crystal  case  method  remark  result
the gas-phase dissociative electron attachment e⁻ + Ca(OH)2 → Ca(OH) + OH⁻  -  PBE0-D3(BJ)//ωB97X-D3(BJ)  not checked against measurements  thermochemical threshold energy at 0 K 2.85 eV
single interstitial Rh atom in a-Ti37Al27C36  initial guess: largest voids, structure relaxed, mean across sites  RPBE on r2SCAN geometries  not checked against measurements; a learned potential made the glass  solution energy (against bulk Rh) -1.31 eV
amorphous Ta2O5 with 4.7 OH per nm²  tricarbonyl(trimethylenemethane)ruthenium adsorbed on a full inhibitor layer of (dimethylamino)trimethylsilane (bound by SiMe3(NMe2) + H* → SiC3H9* + C2H7N; 3.9 per nm²), less one molecule per cell,, 1.27 nm² cell  transition-state theory on optB88-vdW//r2SCAN+rVV10  not checked against measurements; one patch of a glass that a learned potential made; the slab has a lower form; with estimated vibrations  log10 of the rate constant of molecular desorption in s⁻¹ (150 °C) 11.0; log10 of the rate constant of molecular desorption in s⁻¹ (250 °C) 12.3
a free-standing (111) film of 5 cation layers cut from polar orthorhombic (Pca21) Hf0.5Zr0.5O2  polar axis c, Hf and Zr in alternate planes, with 1 × (O replaced by N on the positive face and O replaced by F on the negative face) per 45 Å² cell  r2SCAN+rVV10  not checked against measurements  mean bond length of O bound to 2 cations (at the polarization's positive face) 2.05 Å; mean Bader charge of O bound to 2 cations (at the polarization's positive face) -1.31 e; mean bond length of O bound to 3 cations (at the polarization's positive face) 2.15 Å; mean Bader charge of O bound to 3 cations (at the polarization's positive face) -1.34 e; mean bond length of O bound to 4 cations (at the polarization's positive face) 2.17 Å; mean Bader charge of O bound to 4 cations (at the polarization's positive face) -1.35 e
gaseous ZnEt(SMe)  name: ethyl(methanethiolato)zinc  ωB97M-V//ωB97X-D3(BJ)  -  change in the cation's energy on relaxing from the neutral's geometry -0.16 eV
vacancy on an inner site of N in free-standing monolayer MoSi2N4  -  r2SCAN+rVV10  such values missed their lab check  transition level above valence band (+1/0) 0.61 eV; transition level below conduction band (+1/0) 1.30 eV; transition level relative to the vacuum level (+1/0) -4.87 eV; transition level above valence band (0/-1) 1.42 eV; transition level below conduction band (0/-1) 0.48 eV; transition level relative to the vacuum level (0/-1) -4.05 eV
single gas-phase pair of neutral Na and Xe atoms  sign convention: + for a positive Xe end, state: lowest found  scalar-relativistic r2SCAN  -  dipole moment (0.6 Å apart) 1.35 D; dipole moment (0.7 Å apart) 3.91 D; dipole moment (0.8 Å apart) 3.91 D; dipole moment (0.9 Å apart) 3.70 D; dipole moment (1 Å apart) 3.53 D; dipole moment (1.1 Å apart) 3.36 D
surface reaction SiH3SiH2_ads → SiH3_ads + SiH2_ads at the Co/Si-terminated (110) surface of CoSi2  -  optB88-vdW//rev-vdW-DF2  the same calculation in rev-vdW-DF2 missed its lab check; a bond is so stretched that an adsorbate may be little more than its pieces; the barrier may be far too high, as the path may not begin at the reactant's lowest pose; an earlier saddle may be higher  activation barrier from the adsorbed reactant 0.49 eV